First-principles data

amorphous Ga-Zn mixed oxide with a molar Ga-to-Zn ratio of 2:1, O atom (bonded to 2 Ga and 1 Zn; 2.65 Å from the defect) at an O vacancy with one H 2.0 Å away (charge -1; as H on metal; the missing O was bonded to 2 Ga and 2 Zn; the metals nearest to the vacant site are Ga at 1.5 Å, Zn at 1.6 Å, Ga at 2.0 Å, Zn at 2.7 Å and Zn at 2.8 Å) by r²SCAN (remark: such values missed their lab check; a learned potential made the glass; metals trap two of the electrons) => oxygen-17 quadrupolar coupling C_Q 5.18 MHz, electric field gradient asymmetry parameter 0.40